First-principles data

Sc3S4 (scandium sulfide) [C2/m], -0.75% biaxial strain in the (010) plane; r²SCAN; lattice parameter a 12.13 Å; lattice parameter b 3.698 Å; unit cell dimension c 6.360 Å; ρ 3.123 g/cm³; avg. NN distance r_NN 2.552 Å; shortest Sc–neighbor distance in the first coordination shell 2.530 Å
intermetallic Ti6NiAl [Pm-3]; PET-OMat-S (machine-learned potential) (remark: without LO-TO splitting); highest Γ-point phonon frequency 311 1/cm
intermetallic In3HfRh8 [P3m1], on the lattice of Cd3HfRh8; BEEF-vdW; near-Fermi-level density of states (DOS, window half-width ≈ 0.4 eV) 0.954 states/eV per atom
AlS2 (aluminum sulfide) [P-1]; r2SCAN+D3(BJ); formation energy from the elements -0.98 eV atom⁻¹
Y2Pt6B [Fm-3m]; r²SCAN; near-Fermi-level density of states (DOS, window half-width ≈ 0.2 eV) 0.623 states/eV per atom
TlPtAsO6 [P312]; MACE-MPA-0 (machine-learned potential); volume 12.4 Å^3/atom
intermetallic AgMg5 [I4/mcm], on the lattice of AgIn5; r²SCAN; avg. NN distance r_NN 2.943 Å; mean first-shell distance at the Mg site 3.170 Å
ZrIrSi (zirconium iridium silicide) [Pnma]; rev-vdW-DF2; near-Fermi-level density of states (DOS, window half-width ≈ 0.4 eV) 0.529 states/eV per atom
VIr4Fe3 [I4/mmm]; LDA (remark: not the ground state); net spin moment 0.88 μ_B/atom
Ir2InB (iridium indium boride) [Cmcm], +0.5% uniaxial strain along [010]; r²SCAN; E(ε) − E(0) 0.275 meV per atom; tension-positive uniaxial stress 1.306 GPa
silver aluminum oxide (AgAlO2) [P6_3/mmc], +2.25% shear strain between [0001] and [11-20]; HSE06; avg. NN distance r_NN 1.966 Å; shortest O–neighbor distance in the first coordination shell 1.921 Å; first-shell O bond distance (max.) 2.102 Å
Ga7P6Sb [R3m]; PET-OMat-S (machine-learned potential); volume 22.0 Å^3/atom